Nb2MnFe2Al [Cmcm] by optB88-vdW (remark: doubtful: it includes the strain energy of another functional's geometry) -> ΔE_mix vs. P63/mmc Nb2Mn3Al and P63/mmc Nb2Fe3Al -10.93 meV per atom